DFT results

crystal  space group  system  method  remark  result  experiment
InGa7P8  Amm2  neutral In-on-Ga antisite (site 4 of 4), 32-atom cell, from the pure elements  DFT-PBEsol  -  defect formation enthalpy ΔHf 0.7 eV  -
ordered Mg0.2Cd0.4Hg0.4Te  Imm2  -  HISS  -  calculated E_gap 1.4 eV  -
wurtzite gallium(III) nitride  -  Ca_Ga center, 1 in 18  GAM  -  ΔE_sub 2.0 eV  -
RbCaCO3F  P-6m2  (11-20) surface, 10.2 Å film  DFT-PBEsol  -  VBM depth below vacuum 5.6 eV  -
magnesium scandium iridium boride (Mg2Sc2Ir4B)  I4/mmm  (101) surface, 9.4 Å film  GAM  -  density of electronic states g(E) within roughly 0.2 eV on either side of the Fermi level 0.382 states/eV per atom  -
barium bismuth oxide (Ba4Bi2O)  P2_1/m  neutral V_Bi center (11-fold site), 28-atom cell  PBEsol+D3  doubtful  M_tot per cell 0.000 μ_B; maximum site-projected spin moment 0.000 μ_B  -
barium cadmium rhenium oxide (Ba2CdReO6)  Fm-3m  Sr_Ba center, 1 in 8  hybrid DFT (HSE06)  -  M_tot per cell 4 μ_B; maximum site-projected spin moment 0.785 μ_B  -
intermetallic TaMo5(10-10) slab  P-3m1  11.6 Å film  DFT (r2SCAN)  -  avg. NN distance rNN 2.628 Å; geometric slab thickness excluding atomic radii 10.06 Å; shortest interatomic distance 2.499 Å  -
intermetallic ZrPdNiSn  F-43m  Nb_Zr center, 1 in 8  hybrid DFT (HSE06)  -  density of electronic states g(E) within roughly 0.4 eV on either side of the Fermi level 0.316 states/eV per atom  -
Cd3Hg2Se2Te3  Cm  (010) surface, 4.5 Å film  HSEsol  -  conduction band minimum below the vacuum level 3.6 eV  -
tantalum chromium selenide (Ta2CrSe6)  C2/m  2D sheet, 1 layer  rVV10  -  cleavage energy Ecl 0.4 J/m^2  -
intermetallic Co3Ni(100) slab  Pmmn  7.9 Å film  mBEEF  -  electron work function 4.7 eV  -
Ni3Au2In2  R-3m  (0001) surface, 20.0 Å film  DFT (r2SCAN)  -  avg. NN distance rNN 2.558 Å; geometric slab thickness excluding atomic radii 18.50 Å; shortest interatomic distance 2.530 Å  -
BaMoO4  I41/amd  -  DD-RSH-CAM  -  calculated widest band gap in the vicinity of the Fermi level 7.740 eV; calculated energy gap between occupied and unoccupied states 7.740 eV  BaMoO4 (scheelite, I41/a): optical gap = 4.47 eV (powder, ball-milled 30 min at 850 rpm, crystallite size 27 nm, UV-Vis absorption)
intermetallic TiNb2Mo(110) slab  F-43m  4.5 Å film  DFT (r2SCAN)  -  calculated E_gap 0.0 eV  -
Mg2In3MnS8  R-3m  neutral Mg vacancy, 28-atom cell  DFT-PBEsol  -  density of electronic states g(E) within roughly 0.4 eV on either side of the Fermi level 0.194 states/eV per atom; spin polarisation near the Fermi level 13.32 %; M_tot per cell 6 μ_B; maximum site-projected spin moment 2.870 μ_B  -